clean TiN(100), reaction RuO4 → RuO3* + O* at a full inhibitor layer of bis(dimethylamino)dimethylsilane (bound by SiMe2(NMe2)2 → SiC4H12N* + C2H6N*; 1.1 per nm²), less one molecule per cell,, surface cell area 1.78 nm², p = 10 Pa by transition-state theory on r2SCAN+rVV10 (remark: not checked against measurements; from a constrained structure, not a true saddle; its electronic state is in doubt; other bonds change too; with estimated vibrations) => log10 of the reverse rate constant in s⁻¹ at 250 °C -3.0, log10 of the reactive uptake coefficient at 250 °C 0.0
cubic NiAl (Pm-3m), Ti on Ni's site at the antiphase boundary on (110), 1/2[1-11] translation, with the structure then moved off ideal parallel to the fault plane by r²SCAN (remark: not checked against measurements) => E_seg at the site nearest the fault plane, negative for binding -0.580 eV
a-TiO2 with a surface OH coverage of 4.1 per nm², reaction O-H* + Ru(C6H6)(chd) → O-Ru(chd)(C6H6·H)* (Ru(C6H6)(chd) = (benzene)(1,3-cyclohexadiene)ruthenium), in-plane cell area 1.46 nm² by rev-vdW-DF2//r2SCAN+rVV10 (remark: r2SCAN+rVV10 missed its lab check on barriers; a lower path may exist; one patch of a glass that a learned potential made) => activation barrier from the adsorbed state 1.29 eV, apparent activation energy relative to the separated reactants 0.32 eV
an isolated pair of neutral F and Au atoms, lowest electronic state found, relative to the separate atoms by scalar-relativistic MP2 (remark: not checked against measurements) => interaction potential at an internuclear distance of 1.2 Å 23.60 eV, interaction potential at an internuclear distance of 1.3 Å 12.13 eV, interaction potential at an internuclear distance of 1.4 Å 5.226 eV, interaction potential at an internuclear distance of 1.5 Å 1.176 eV, interaction potential at an internuclear distance of 1.6 Å -1.113 eV, interaction potential at an internuclear distance of 1.8 Å -2.895 eV